DFT results

crystal  space group  method  remark  result
tetragonal HfGeS4  I41/a  vdW-DF-C09  doubtful: it includes the strain energy of another functional's geometry  formation energy -1.00 eV per atom
monoclinic C14H8Se2  P21/c  r²SCAN+D3(BJ)  -  directionally averaged hole effective mass (harmonic mean) 3.369 m0